DFT results

diamond cubic Si (Fd-3m), interstitial Rh, in its lowest form at each charge
functional: HSE06 hybrid DFT
ΔE^f (q = -1, E_F = E_v, hydrostatic, ΔV/V_0 = -1.5%): 46 meV
ΔE^f (q = -1, E_F = E_v, hydrostatic, ΔV/V_0 = +1.5%): -48 meV
formation energy shift for q = -1 at E_F = E_V under +2% in-plane biaxial strain on (001), energetically preferred orientation: -264 meV
strain-induced shift in formation energy for the lowest-energy defect orientation, uniaxial stress along [110], -1% strain, q = -1, E_F = E_VBM: -64 meV
strain-induced shift in formation energy for the lowest-energy defect orientation, uniaxial stress along [110], +1% strain, q = -1, E_F = E_VBM: -63 meV